Calculated properties

Fr3InAs2 (#72) by r²SCAN+rVV10 -> computed band gap 0.3 eV
Sr2AgIn6 (#164) by DFT (r2SCAN) -> formation energy -0.4 eV/atom